Simulation summary

CuSn4 (Ccce) by PBE → near-Fermi-level density of states (DOS, window half-width ≈ 0.2 eV) 0.416 states/eV per atom
WTiN2 (No. 164) by PET-OMat-S (machine-learned potential) → E_f -0.9 eV/atom
Ca2GeO4 (No. 14), N substitutional on O (site 2 of 4), 1-in-16 replacement by PBE (remark: doubtful: it includes the strain energy of another functional's geometry) → ΔE_sub 4.9 eV
MoSeTe (No. 187), neutral missing Mo atom (next to 6 Te), 24-atom host supercell, chemical potentials taken from the elemental phases by rev-vdW-DF2 (remark: doubtful: it includes the strain energy of another functional's geometry) → formation enthalpy 2.3 eV
BiSbTe3, 2D sheet by r2SCAN → E_vac − E_CBM 4.2 eV
SnSi2 (Cm) by PBEsol → unit-cell parameter a 7.099 angstrom, unit cell dimension b 12.30 angstrom, length of lattice vector c 7.108 angstrom, density 3.969 g/cm3, nearest-neighbor distance averaged over all atoms 2.426 angstrom, cell angle beta (conventional cell) 109.4 deg
ordered W0.5Mo0.5S0.5Te1.5 (No. 26), 2D sheet, 1L by vdW-DF-C09 (remark: doubtful) → IP 4.8 eV
Cu3Au-type MnPt3 by PBE → unit-cell parameter a 3.928 angstrom, density 17.54 g/cm3, nearest-neighbor distance averaged over all atoms 2.777 angstrom, shortest nearest-neighbor distance 2.777 angstrom [expt.: a = 3.89 Å (Cu3Au type, X-ray diffraction)]
Si3GeSn2(100) (No. 44), H-passivated thin film, t = 4.1 Å by PBEsol → E_vac − E_CBM 3.5 eV
Ga4As3N (No. 215), neutral As-on-Ga antisite, 32-atom host supercell, chemical potentials taken from the elemental phases by PBEsol (remark: doubtful: it includes the strain energy of another functional's geometry) → formation enthalpy 1.0 eV
Ti2Sb(001) (No. 139), film thickness 22.2 Å by PBE → specific surface energy 0.9 J m-2
ZrO2(100) (No. 137), film thickness 10.8 Å by HSE06@PBE → IP 7.0 eV